Task: estimate the r²SCAN result for Y2MnPt4As3 (space group P-4m2) (on the lattice of Y2MnNi4As3).
Answer: net magnetization 0.34 μ_B/atom

Task: estimate the TASK result for BaRu2SnO6 (space group P4/mmm).
Answer: net magnetization 0.46 μ_B/atom

Task: estimate the TASK result for NpOSe (space group P4/nmm) (uniaxial strain ε = +2.4% along [100]).
Answer: net magnetization 1.00 μ_B/atom

Q: What does r²SCAN give for MgVN2 (space group P63/mmc) (in the unit cell of MgMoN2)?
A: The net magnetization is 0.24 μ_B/atom.